CsCl-type TiAu / EAM (force field) / bulk modulus K: 132 GPa
FeB-type TiSi (Pnma), +1.5% uniaxial strain along [100] / GGA-PBEsol / cell volume per atom: 15 Å3/atom
HfN (P63/mmc), on the lattice of NbN / optB86b-vdW / N(E) within ~0.2 eV of E_F: 0.300 states/eV per atom / average electron speed at the Fermi level: 5.427 10⁵ m/s
RuCo3Si8 (R-3m), at 6 gigapascals / revTPSS / N(E) within ~0.4 eV of E_F: 0.325 states/eV per atom
Ag3AsO3 (R3c) / SevenNet-0 (machine-learned potential) / cell volume per atom: 15 Å3/atom
Zn2In2S5, sheet, +2% biaxial strain in its plane / DFT-LDA (remark: doubtful) / WF: 4.2 eV
AlSiGeTaO8 (I-4m2), +0.5% (001) biaxial strain / r2SCAN meta-GGA / total energy per atom referenced to zero strain: 0.608 meV atom⁻¹ / average in-plane stress (tensile positive): 2.278 GPa
Hf4ZrN5 (R-3m), -0.5% (0001) biaxial strain / GGA-PBEsol / a: 3.168 Å / cell length c: 39.20 Å / crystallographic density D_x: 12.80 g/cc / ⟨d_NN⟩: 2.236 Å / min. N–1NN distance: 2.214 Å / longest N–neighbour distance in the first coordination sphere: 2.288 Å
CaZn2O3 (P3m1) / SevenNet-0 (machine-learned potential) / cell volume per atom: 14 Å3/atom
Zr2TiPdSi4 (Pm), +1.5% uniaxial strain along [001] / r2SCAN meta-GGA / N(E) within ~0.2 eV of E_F: 0.375 states/eV per atom / total energy per atom referenced to zero strain: 0.903 meV atom⁻¹ / applied uniaxial stress (σ > 0 for tension): 1.252 GPa
NbWMo2Ge8 (Pmmm) / MACE-MPA-0 (machine-learned potential) / bulk modulus K: 148 GPa
Ga6PAs2Sb3 (P3m1) / GGA-PBE / cell volume per atom: 26 Å3/atom
Cd2AsCl (R-3m) / MACE-MPA-0 (machine-learned potential) / ΔE_f: -0.4 eV per atom
wurtzite GaAs (P63mc), +1.5% biaxial strain in the (0001) plane / HSE06 hybrid DFT / calculated direct gap E_g,dir: 0.870 eV; vs measured: unstrained GaAs (zincblende, F-43m): band gap 1.43 eV
YSc4GaN6 (Cm) / SevenNet-0+D3(BJ) (machine-learned potential) / lowest Γ-point phonon frequency excluding acoustic modes (imaginary reported as negative): 87.14 cm^-1
Ti3CN2 (P-3m1), +0.5% biaxial strain in the (0001) plane / CHGNet 0.3.0 (machine-learned potential) (remark: without LO-TO splitting) / highest phonon wavenumber at q = 0 (without LO–TO splitting): 566 cm^-1